DFT results

| compound | theory | remark | reaction enthalpy at 298 K [eV] |
|---|---|---|---|
| reaction 2 NiCp2(g) + 3/2 SiH3Cl(g) → Ni2Si(s) + 4 CpH(g) + 1/2 SiHCl3(g) | ωB97M(2) with measured sublimation enthalpies and rev-vdW-DF2's formation energy of the solid | the same calculation in ωB97M-V missed its lab check | -1.54 |